Calculated properties

At the rMS-RPBEl level, the (110) surface of RhCo2Ni [P4mm] (3.6 Å film) shows a net magnetization of 1.52 μB per atom.
According to HSE06, BaMo₃Se₃ [P6₃/m] has a theoretical bandgap of 0.00 eV.
At the LDA level, RhPd3 [Pm-3m] shows a mean density of states in a window of roughly ±0.4 eV centred on E_F of 1.700 states/eV per atom.
According to r2SCAN, a neutral indium self-interstitial (Inᵢ) in AsIn₃PSb [P4̄m2] (24-atom cell, from the pure elements) (remark: doubtful) has a defect formation energy of 2.07 eV.